Computed values

We ran rVV10 on an As dopant on a Te site (site 1 of 3) in ordered Ga0.5Al0.5Te0.375Se0.625 (P3m1, trigonal) (1 in 9) (remark: doubtful) and found that its energy of substitution is 0.77 eV.
We ran GGA-PBEsol on an Al dopant on a Cd site in ordered CdSnAs0.5Sb1.5 (C2, monoclinic) (1 in 8) (remark: doubtful: it includes the strain energy of another functional's geometry) and found that its energy of substitution is 0.00 eV.
We ran vdW-DF-cx on As substituting for Se (site 2 of 2) in In4S3Se3 (C2) (1 in 9) (remark: doubtful: it includes the strain energy of another functional's geometry) and found that its energy of substitution is 1.76 eV.
When Nb substituting for Ti in Ti2GaN (P63/mmc) (1 in 16) is calculated with MACE-MPA-0 (machine-learned potential), the energy of substitution is 1.06 eV.